Simulation summary

Formula  Space group  Theory  Result
NiRh3B2  Ibam  r2SCAN  ρλ figure of merit along the worst transport axis 17.9 ×10⁻¹⁶ Ω m²
MgCo3Si7  R-3c  r2SCAN  ρλ figure of merit along the worst transport axis 31.3 ×10⁻¹⁶ Ω m²
TiRh4Zn2Ge  P4/mmm  r2SCAN  ρλ figure of merit along the worst transport axis 22.6 ×10⁻¹⁶ Ω m²
Mn3FeSi4  R3  r2SCAN  ρλ figure of merit along the worst transport axis 36.6 ×10⁻¹⁶ Ω m²; spin polarization P of the electric current -6 %
SrPdGa11  C2/m  r2SCAN  ρλ figure of merit along the worst transport axis 17.6 ×10⁻¹⁶ Ω m²
La6Ni2Cu  Immm  r2SCAN  ρλ figure of merit along the worst transport axis 33.5 ×10⁻¹⁶ Ω m²
MgRh2CuB  P4/mmm  r2SCAN  ρλ figure of merit along the worst transport axis 55.2 ×10⁻¹⁶ Ω m²
La2MgPt4Sb3  P-4m2  r2SCAN  ρλ figure of merit along the worst transport axis 26.8 ×10⁻¹⁶ Ω m²